Calculated properties

formula, space group, method, remark, result, experiment
orthorhombic MnGa₂TeO₈, Cmmm, r2SCAN+U and HSE06, -, high-frequency relative permittivity 4.82; ε_ion 10.3; refractive index 2.20; linear birefringence 0.334; electronic zero-frequency reflectivity R(0) 0.140; electronic dipole polarizability 16.4 Å³ per formula unit, -
rhombohedral Ta₂Ru₃Sn₂, R3m, DFT-HSE06, -, high-frequency relative permittivity 21.4; refractive index 4.63; linear birefringence 0.136; electronic zero-frequency reflectivity R(0) 0.416; electronic dipole polarizability 25.4 Å³ per formula unit, -
monoclinic LiTlHPO₃, C2, DFT-HSE06, -, high-frequency relative permittivity 3.24; refractive index 1.80; linear birefringence 0.050; electronic zero-frequency reflectivity R(0) 0.082; electronic dipole polarizability 9.64 Å³ per formula unit, -
monoclinic NiTi₂O₅, C2/c, r2SCAN+U and HSE06, -, high-frequency relative permittivity 5.25; ε_ion 23.0; refractive index 2.29; linear birefringence 0.102; electronic zero-frequency reflectivity R(0) 0.154; electronic dipole polarizability 11.7 Å³ per formula unit, -
triclinic RbSO₄F, P1̄, DFT-r2SCAN, -, high-frequency relative permittivity 2.27; ε_ion 2.70; refractive index 1.51; linear birefringence 0.125; electronic zero-frequency reflectivity R(0) 0.041; electronic dipole polarizability 7.67 Å³ per formula unit, -
C12H12Na2O14Rb2, P-1, DFT-HSE06, -, high-frequency relative permittivity 2.30; refractive index 1.52; linear birefringence 0.064; electronic zero-frequency reflectivity R(0) 0.042; electronic dipole polarizability 32.3 Å³ per formula unit, -
SbAsS3, Pnma, DFT-HSE06, -, high-frequency relative permittivity 10.2; refractive index 3.20; linear birefringence 1.043; electronic zero-frequency reflectivity R(0) 0.274; electronic dipole polarizability 21.3 Å³ per formula unit, -
tetragonal CaMnGe, P4/nmm, r2SCAN+U and HSE06, -, high-frequency relative permittivity 14.4; ε_ion 8.02; refractive index 3.79; linear birefringence 0.324; electronic zero-frequency reflectivity R(0) 0.339; electronic dipole polarizability 12.9 Å³ per formula unit, -
CaNi(SO4)2, C2/m, DFT-HSE06, -, high-frequency relative permittivity 2.66; refractive index 1.63; linear birefringence 0.023; electronic zero-frequency reflectivity R(0) 0.057; electronic dipole polarizability 12.4 Å³ per formula unit, -
ZnSe, R3m, DFT-r2SCAN, -, high-frequency relative permittivity 6.37; ε_ion 3.03; refractive index 2.52; linear birefringence 0.006; electronic zero-frequency reflectivity R(0) 0.187; electronic dipole polarizability 6.97 Å³ per formula unit, "ZnSe (F-43m): refractive index = 2.4 (at 2500 nm); ZnSe (zincblende, F-43m): electronic permittivity = 6.2 (300 K)"
orthorhombic HgZn₃Se₄, Pmn2₁, r2SCAN and r2SCAN+rVV10, -, high-frequency relative permittivity 7.17; ε_ion 4.08; refractive index 2.68; linear birefringence 0.040; electronic zero-frequency reflectivity R(0) 0.208; electronic dipole polarizability 30.7 Å³ per formula unit, -
MgZn4O5, P3m1, DFT-HSE06, -, high-frequency relative permittivity 3.50; refractive index 1.87; linear birefringence 0.001; electronic zero-frequency reflectivity R(0) 0.092; electronic dipole polarizability 12.8 Å³ per formula unit, -
CrPTe, P213, r2SCAN and PBEsol+U, -, high-frequency relative permittivity 20.2; ε_ion 0.62; refractive index 4.49; linear birefringence 0.000; electronic zero-frequency reflectivity R(0) 0.404; electronic dipole polarizability 12.6 Å³ per formula unit, -
tetragonal YbOBr (ytterbium oxybromide), P4/nmm, DFT-HSE06, -, high-frequency relative permittivity 3.94; refractive index 1.98; linear birefringence 0.152; electronic zero-frequency reflectivity R(0) 0.109; electronic dipole polarizability 6.89 Å³ per formula unit, -
orthorhombic AuF₄, Fdd2, r2SCAN and HSE06, -, high-frequency relative permittivity 3.92; ε_ion 1.40; refractive index 1.98; linear birefringence 0.410; electronic zero-frequency reflectivity R(0) 0.108; electronic dipole polarizability 8.18 Å³ per formula unit, -
orthorhombic GeRuS, Pmn2₁, DFT-r2SCAN, -, high-frequency relative permittivity 18.3; ε_ion 10.1; refractive index 4.28; linear birefringence 0.501; electronic zero-frequency reflectivity R(0) 0.386; electronic dipole polarizability 9.73 Å³ per formula unit, -
orthorhombic Ga₂Al₄O₈(O₂), Pnnm, DFT-r2SCAN, has imaginary modes, high-frequency relative permittivity 2.82; refractive index 1.68; linear birefringence 0.107; electronic zero-frequency reflectivity R(0) 0.064; electronic dipole polarizability 17.3 Å³ per formula unit; frequency of the highest polar LO mode 952 cm-1, -
NaBaPdH3, P63/mmc, DFT-r2SCAN, -, high-frequency relative permittivity 5.51; ε_ion 8.70; refractive index 2.35; linear birefringence 0.234; electronic zero-frequency reflectivity R(0) 0.162; electronic dipole polarizability 13.8 Å³ per formula unit, -
monoclinic AgS₂O₆F₂ (silver(II) fluorosulfate), P2₁/c, r2SCAN and HSE06, -, high-frequency relative permittivity 2.88; ε_ion 2.60; refractive index 1.70; linear birefringence 0.210; electronic zero-frequency reflectivity R(0) 0.067; electronic dipole polarizability 15.2 Å³ per formula unit, -
orthorhombic Cs₃Ti₂Br₉, Cmc2₁, r2SCAN+U+rVV10 and HSE06, -, high-frequency relative permittivity 3.42; ε_ion 3.54; refractive index 1.85; linear birefringence 0.087; electronic zero-frequency reflectivity R(0) 0.089; electronic dipole polarizability 49.6 Å³ per formula unit, -
monoclinic PdSeO₃ (palladium selenite), C2/m, DFT-HSE06, -, high-frequency relative permittivity 4.18; refractive index 2.05; linear birefringence 0.290; electronic zero-frequency reflectivity R(0) 0.118; electronic dipole polarizability 8.93 Å³ per formula unit, -
Sr7H12Br2, P-6, DFT-r2SCAN, -, high-frequency relative permittivity 3.77; ε_ion 5.75; refractive index 1.94; linear birefringence 0.021; electronic zero-frequency reflectivity R(0) 0.102; electronic dipole polarizability 40.1 Å³ per formula unit, -
triclinic LiCaP₃O₉, P1̄, DFT-r2SCAN, -, high-frequency relative permittivity 2.56; ε_ion 4.07; refractive index 1.60; linear birefringence 0.028; electronic zero-frequency reflectivity R(0) 0.053; electronic dipole polarizability 13.5 Å³ per formula unit, -
triclinic InV₂O₆, P1̄, r2SCAN+U and HSE06, -, high-frequency relative permittivity 5.36; ε_ion 17.1; refractive index 2.31; linear birefringence 0.299; electronic zero-frequency reflectivity R(0) 0.157; electronic dipole polarizability 14.6 Å³ per formula unit, -
Lu3AlO6, Cmc21, DFT-r2SCAN, -, high-frequency relative permittivity 3.78; ε_ion 9.42; refractive index 1.94; linear birefringence 0.020; electronic zero-frequency reflectivity R(0) 0.103; electronic dipole polarizability 14.1 Å³ per formula unit, -
BaCrO4, Pnma, DFT-r2SCAN, has imaginary modes, high-frequency relative permittivity 3.44; refractive index 1.86; linear birefringence 0.008; electronic zero-frequency reflectivity R(0) 0.090; electronic dipole polarizability 9.90 Å³ per formula unit; frequency of the highest polar LO mode 1015 cm-1, "refractive index = 1.96 (hashemite, at 589 nm, orthorhombic)"
tetragonal BaCuSeF, P4/nmm, DFT-r2SCAN, -, high-frequency relative permittivity 5.45; ε_ion 7.53; refractive index 2.34; linear birefringence 0.396; electronic zero-frequency reflectivity R(0) 0.160; electronic dipole polarizability 11.7 Å³ per formula unit, -
orthorhombic perovskite CaVO₃, -, PBEsol+U, -, high-frequency relative permittivity 9.07; ε_ion 43.5; refractive index 3.01; linear birefringence 0.377; electronic zero-frequency reflectivity R(0) 0.251; electronic dipole polarizability 9.26 Å³ per formula unit, -
Sr2CaUO6, P21/c, DFT-HSE06, -, high-frequency relative permittivity 3.58; refractive index 1.89; linear birefringence 0.023; electronic zero-frequency reflectivity R(0) 0.095; electronic dipole polarizability 16.8 Å³ per formula unit, -
AgFeS2, I-42d, DFT-HSE06, -, high-frequency relative permittivity 8.09; refractive index 2.84; linear birefringence 0.026; electronic zero-frequency reflectivity R(0) 0.230; electronic dipole polarizability 13.9 Å³ per formula unit, -
monoclinic SrCa₅Se₆, C2/m, DFT-HSE06, -, high-frequency relative permittivity 4.94; refractive index 2.22; linear birefringence 0.000; electronic zero-frequency reflectivity R(0) 0.144; electronic dipole polarizability 43.2 Å³ per formula unit, -
Sr3YRhO6, R-3c, DFT-r2SCAN, -, high-frequency relative permittivity 4.43; ε_ion 8.96; refractive index 2.10; linear birefringence 0.185; electronic zero-frequency reflectivity R(0) 0.126; electronic dipole polarizability 19.9 Å³ per formula unit, -